HSE06 (relaxed in HSE06) run on O-site F dopant in amorphous InGaZnO (In/Ga/Zn = 1/2/1), mean over sites (remark: a learned potential made the glass; not checked against measurements; some of its traps are shallow in r2SCAN, and may ionise in a larger cell) finished: E_c − ε(+1/-1) = -0.49 eV
r²SCAN run on monoclinic HfO2, C incorporated on the O sublattice complexed with C incorporated on the O sublattice (C(O)–C(O)), in its lowest form at each charge (remark: not checked against measurements) finished: V_rel (q = 0) = 8.3 Å^3, dE_f/dε for biaxial strain in the (001) plane, tension positive, q = 0 = -45 meV/%, strain derivative of the defect formation energy under uniaxial tension along [100], charge state 0 = 17 meV/%
LAK on r2SCAN geometries run on amorphous indium gallium zinc oxide with an atomic ratio of In:Ga:Zn = 3:1:1, O atom (bonded to 2 In and 2 Ga; 3.72 Å from the defect) at an O vacancy holding two H (charge +2; as one H on metal and a hydroxyl; the missing O was bonded to 3 In; nearest metals In at 1.8 Å, In at 2.5 Å, In at 2.7 Å, Zn at 3.3 Å and In at 3.5 Å) (remark: such values missed their lab check; a learned potential made the glass) finished: C_Q(¹⁷O) = -2.38 MHz
rev-vdW-DF2 run on N_ad on the (110) face of W, 1.8 N atoms/nm², most stable site (remark: this method missed its lab check on pure metals) finished: adsorption energy for NH3(g) + * → N* + 3/2 H2(g) (negative if exothermic) = -1.13 eV
harmonic transition-state theory on r2SCAN+rVV10//rev-vdW-DF2 run on splitting of Ta((CH3)3CNH2)(NH2) into Ta(NH2) and (CH3)3CNH2 (all species adsorbed) on nitrogen-terminated epsilon-TaN(10-11) (remark: the same calculation in rev-vdW-DF2 missed its lab check on barriers) finished: decadic logarithm of the forward rate coefficient in s⁻¹ at 200 °C = 0.5, decadic logarithm of the forward rate coefficient in s⁻¹ at 300 °C = 2.8, decadic logarithm of the forward rate coefficient in s⁻¹ at 400 °C = 4.3, log10 of the backward rate constant in site⁻¹ s⁻¹ at 300 °C and unit coverages = 0.8
ωB97M-V/SMD//B3LYP-D4 run on the intermediate in the aqueous oxidation of the Si-H bond of Si(OSiH3)3-H (a cluster model of silicon's native oxide) by H2O2 with F⁻, 3 further explicit waters, etchant at 1 mol/L, its parts already together, multistep oxidation; at this point: adduct finished: Si-H WBO (bond to leaving group) = 0.80, IAO-derived charge of the silicon center = 1.62 e, intrinsic atomic orbital (IAO) charge of the departing hydrogen = -0.23 e
ωB97M-V//PBE0-D3(BJ) run on gas-phase reaction Ru(EtCp)(dmpd) → Ru(dmpd) + EtCp, dmpd: 2,4-dimethylpentadienyl (remark: not checked against measurements; unsure, as CCSD(T) disagrees) finished: BDE at 298 K = 527.8 kJ mol⁻¹, Gibbs free energy of reaction at 298 K and 1 bar = 458 kJ mol⁻¹, Gibbs free energy of reaction at 500 K and 1 bar = 409 kJ mol⁻¹, Gibbs free energy of reaction at 700 K and 1 bar = 360 kJ mol⁻¹
GGA-PBEsol run on Pca2_1 HfO2:Sn with 3.12% Sn on the cation sublattice and 3.12% uncompensated O vacancies on the O sublattice, stress-free, one quasi-random Hf31SnO62 cell (remark: not checked against measurements) finished: lattice parameter a = 5.234 Å, unit-cell parameter b = 5.010 Å, lattice parameter c = 5.049 Å
HSE06 ΔSCF run on amorphous HfO2 on an amorphous Al2O3 substrate, O atom (bonded to 1 Al at 1.78 Å and 3 Hf at 2.02 to 2.76 Å; 2.2 Å from the defect's centre; 0.5 Å into the amorphous HfO2 from the interface) at an O vacancy (charge 0; 1.7 Å into the amorphous HfO2 from the interface) in a stack (remark: atoms' shifts narrowly missed their lab check; one small model of the interface) finished: O 1s chemical shift relative to the same atom in the absence of the defect = 0.00 eV
r2SCAN molecular dynamics run on GaAs (F-43m), recoiling As atom, bonded to 4 Ga, 144-atom cell at 0 K, kicked along [-0.2 -1 -0.57], 29° from pointing at a bonded neighbour, on a line that passes 1.2 Å from the Ga atom 2.1 Å ahead, one trajectory after a recoil of 22.6 eV finished: E_pot(t = 59.73 fs) − E_pot(perfect crystal) = 11.97 eV, E_pot(t = 89.58 fs) − E_pot(perfect crystal) = 14.39 eV, E_pot(t = 133.91 fs) − E_pot(perfect crystal) = 17.11 eV, E_pot(t = 201.41 fs) − E_pot(perfect crystal) = 17.92 eV, E_pot(t = 306.41 fs) − E_pot(perfect crystal) = 16.61 eV, E_pot(t = 454.83 fs) − E_pot(perfect crystal) = 14.50 eV
r²SCAN run on zinc-blende SiGe (F-43m), vacancy of Ge next to interstitial F, an ordered alloy, net spin 2 μB at charge -1 and 1 μB at charge -2 (remark: the spin is unsure; one charge would lose its carrier to a band; such barriers missed their lab check, and real ones can be far lower) finished: electron capture barrier E_b (classical, CCD, initial charge state q = -1) = 0.06 eV
LAK on r2SCAN geometries run on amorphous indium gallium zinc oxide with an atomic ratio of In:Ga:Zn = 10:1:1, O atom (bonded to 2 In and 1 Ga; 2.78 Å from the defect) at an O vacancy holding one H (charge -1; as H on metal; the missing O was bonded to 3 In; nearest metals In at 2.1 Å, In at 2.1 Å, In at 3.1 Å, In at 3.6 Å and Ga at 3.7 Å) (remark: such values missed their lab check; a learned potential made the glass; it may ionize in a larger cell; metals trap two of the electrons, and in HSE06 such forms are almost never as stable as charge +1; includes a lasting rearrangement of the glass) finished: C_Q(¹⁷O) = 5.23 MHz
r2SCAN+rVV10 run on ZrO2 in the tetragonal P42/nmc structure with Gd replacing 6.25% of the cations, charge-balanced by vacancies on 1.56% of the O sites, clamped to the polar phase's (111) plane at -3% biaxial strain, in its own lowest orientation, one quasi-random Zr30Gd2O63 cell (remark: this method missed its lab check; the tetragonal cell is distorted, and is tetragonal only on average) finished: average clamped static dielectric constant = 27.4, out-of-plane static dielectric constant (constant strain, fourfold axis ~55° from the surface normal) = 23.3, lowest eigenvalue of the clamped static dielectric tensor = 18.6, middle principal static relative permittivity at fixed strain = 25.4, maximum principal value of the clamped static dielectric tensor (constant strain) = 38.2
DD-PBE0 on r2SCAN geometries run on added Ba atom in organosilicate glass (SiCOH), methyl-to-silicon ratio 2:3, mean over cells' lowest sites (remark: not checked against measurements; the glass is a bond-switching model) finished: ε(+2/0) − E_v = 6.63 eV
GGA-PBEsol run on Sc-substituted wurtzite GaN (33.3% cation-site substitution), (0001) film at -3% biaxial strain, one quasi-random Ga32Sc16N48 cell, uniform polarization reversal through the layered hexagonal structure (remark: the same calculation in r2SCAN+rVV10 missed its lab check; real films switch at far lower fields) finished: intrinsic coercive field from the maximum slope of the switching path, forward = 38.1 MV/cm, intrinsic coercive field from max. dE/dP along the path, backward switching = 40.5 MV/cm
HSE06 on r2SCAN geometries run on amorphous indium gallium zinc oxide with an atomic ratio of In:Ga:Zn = 1:1:2, O atom (bonded to 1 In, 1 Ga and 1 Zn; to 2 In and 1 Ga without the defect; 2.94 Å from the defect) at an O vacancy holding one H (charge -1; as H on metal; the missing O was bonded to 3 In and 1 Zn; nearest metals Zn at 1.9 Å, In at 2.2 Å, In at 2.6 Å, In at 3.1 Å and Zn at 3.7 Å) (remark: such values missed their lab check; a learned potential made the glass; metals trap two of the electrons, and in HSE06 such forms are almost never as stable as charge +1; includes a lasting rearrangement of the glass) finished: C_Q(¹⁷O) = 4.77 MHz
transition-state theory on optB88-vdW//r2SCAN+rVV10 run on a-SiO2 with a surface OH coverage of 4.1 per nm², reaction Mo(CO)6 → Mo(CO)5* + CO at a full inhibitor layer of 1,2,4-triazole (bound by triazole + OH* → C2H2N3* + H2O; 3.4 per nm²), less one molecule per cell,, 1.45 nm² cell, gas at 10 Pa (remark: not checked against measurements; one patch of a glass that a learned potential made; the slab has a lower form; with estimated vibrations) finished: log10 of the net rate per site in s⁻¹ at 150 °C, ignoring competing reactions = -11.0, log10 of the net rate per site in s⁻¹ at 250 °C, ignoring competing reactions = -9.0, log10 of the net rate per site in s⁻¹ at 350 °C, ignoring competing reactions = -7.6
PBEsol ΔSCF on r2SCAN geometries run on rutile TiO2 (#136), Zn incorporated on the Ti sublattice (Zn(Ti)), charge 0, atom: Zn with 5 O at 1.97 to 2.04 Å, part of the defect (remark: such values missed their lab check, which had only other elements) finished: Zn 2p core-level shift with respect to Zn_Ti in the -2 charge state = 0.33 eV
harmonic transition-state theory on RPBE//rev-vdW-DF2 run on reaction of adsorbed Zn(C2H5) with adsorbed IrCl3 to form adsorbed Zn(C2H5)Cl and IrCl2 on Ir(111) (remark: a bond is so stretched that an adsorbate may be little more than its pieces) finished: log10 of the backward rate constant in site⁻¹ s⁻¹ at 300 °C and unit coverages = 2.0
optB88-vdW//r2SCAN+rVV10 run on bare TiN(100), reaction Ru(tmm)(CO)3 → Ru(tmm)(CO)2* + CO* (Ru(tmm)(CO)3 = tricarbonyl(trimethylenemethane)ruthenium) at a full inhibitor layer of trichloro(propyl)silane (bound by Si(nPr)Cl3 → SiC3H7Cl2* + Cl*; 1.7 per nm²), 1.78 nm² cell (remark: not checked against measurements) finished: adsorbed-product state energy with respect to the isolated reactants = -0.62 eV
HSE06 run on O-deficient orthorhombic Pca2_1 Hf0.75Zr0.25O2 with uncompensated vacancies on 3.12% of the O sites, stress-free, one quasi-random Hf24Zr8O62 cell (remark: not checked against measurements) finished: lattice parameter a = 5.249 Å, unit-cell parameter b = 5.040 Å, lattice parameter c = 5.052 Å
transition-state theory on r2SCAN+rVV10 (no better than guessing on published processes) run on bare TiN(100) versus amorphous Al2O3 with 7.2 OH per nm², initial uptake of MoOCl4 after the inhibitor acetic acid (100 Pa; a layer with a one-molecule gap in each cell wherever it stays), precursor at 10 Pa (remark: this method missed its lab check on sticking probabilities; first steps on ideal surfaces, not a film's selectivity; one patch of a glass that a learned potential made; the slab has a lower form; this approach missed its lab check on selectivity; uptake on TiN(100) is rough) finished: log10 of the uptake rate on TiN(100) over that on Al2O3 at 250 °C = 10.7
r2SCAN+rVV10//rev-vdW-DF2 run on Al(CH3)3 on Al/Sc-terminated Al3Sc(111) in the presence of preadsorbed chlorine (8.6 × 10¹⁴ atoms/cm²), 1.16 nm² cell (remark: the same calculation in rev-vdW-DF2 missed its lab check on clean surfaces; it binds differently on the clean surface) finished: adsorption energy penalty vs. the clean surface (positive = weaker binding) = 0.55 eV
r²SCAN run on Si, substitutional N atom complexed with interstitial N (N(Si)–N(i)), charge 0, C2 symmetry, local vibrational mode: the highest of 4, shared by the defect's N and N finished: change in harmonic vibrational wavenumber upon ¹⁵N labeling of both ¹⁴N atoms in the defect = -22.8 cm⁻¹